According to ωB97X-D3(BJ), gaseous IrH(Me-amd)I(CO)2 (Me-amd: N,N'-dimethylacetamidinate) has a permanent electric dipole moment (μ) of 4.57 D.
At the HSE06 level, interstitial O near the interface of amorphous ZrO2 on amorphous Al2O3 (3.2 Å into the amorphous ZrO2 from interface 2, bonded to 2 O at charge +2, bonded to 3 Zr at charge -2, Fermi level at the VBM of amorphous ZrO2, against O2 molecules) (remark: one site in one model; the defect moves or rebonds away from this site; its depth differs with its charge; not checked against measurements) shows a defect formation energy E_f for q = -1 of 2.85 eV.
At the r2SCAN+rVV10 level, the reaction Ti-O + HCl → Ti-Cl + H-O of one molecule with one Ti-O bond in amorphous TiO2 (at one 2.03 Å bond picked as typical, with the attacked Ti bonded to 6 O, and the leaving O to 3 Ti at angles of 107° and 118° to the bond) (remark: this method missed its lab check on reaction energies; a learned potential made the glass; other bonds change too; the search is unsure in glasses with a metal; the molecule splits at another bond first) shows a G(products) − G(reactants) at 25 °C with each gas at 1 bar of 1.85 eV, a G(products) − G(reactants) at 400 °C with each gas at 1 bar of 2.47 eV and a G(products) − G(reactants) at 900 °C with each gas at 1 bar of 3.28 eV.
According to PBEsol ΔSCF on r2SCAN geometries, the carbon-sulfur pair (C(N)–S(N)) in wurtzite aluminium nitride [P6₃mc] (charge 0, atom: S with 4 Al at 2.20 to 2.23 Å, part of the defect) (remark: such values missed their lab check, which had only other elements) has a S 2p XPS chemical shift vs. S on the N site (q = +1) of -0.60 eV.
According to r2SCAN+rVV10, layered hexagonal phase of AlN containing magnesium at 16.7% and hafnium at 16.7% of the cation sites, constrained to stay flat (clamped to the wurtzite phase's (0001) plane at -2% biaxial strain, one quasi-random Al32Mg8Hf8N48 cell) has an average AIM (Bader) charge of Al of 2.52 e, an average AIM (Bader) charge of Mg of 1.69 e, an average AIM (Bader) charge of Hf of 2.31 e and an average AIM (Bader) charge of N of -2.34 e.
At the LAK on r2SCAN geometries level, a Ga atom (bonded to 4 O; 3.96 Å from the defect) at interstitial H (charge -1; as a hydroxyl; nearest metals Zn at 2.5 Å, Zn at 2.5 Å, Zn at 3.3 Å, Zn at 3.4 Å and Zn at 3.6 Å) in amorphous Ga-Zn-O with Ga:Zn = 1:5 (remark: such values missed their lab check; a learned potential made the glass; it may ionize in a larger cell; metals trap two of the electrons, and in HSE06 such forms are almost never as stable as charge +1) shows a ⁷¹Ga quadrupolar coupling constant C_Q of 13.1 MHz.
According to HSE06 on r2SCAN geometries, an O atom (bonded to 2 Ga and 2 Zn; 3.29 Å from the defect) at an O vacancy holding two H (charge +2; as one H on metal and a hydroxyl; the missing O was bonded to 2 Ga and 2 Zn; nearest metals Ga at 1.7 Å, Ga at 2.3 Å, Zn at 2.4 Å, Zn at 2.5 Å and Ga at 3.5 Å) in amorphous Ga-Zn-O with Ga:Zn = 2:1 (remark: such values missed their lab check; a learned potential made the glass) has a ¹⁷O quadrupolar coupling constant C_Q of -2.49 MHz.
At the optB88-vdW//rev-vdW-DF2 level, the ligand-loss step Al(N(CH₃)₂)3F(ad) → Al(N(CH₃)₂)2F(ad) + N(CH₃)₂(ad) on the Al/Ru-terminated RuAl(110) slab (remark: this method puts whole depositions too far uphill) shows an energy change of the surface reaction, each species adsorbed on its own of -0.36 eV.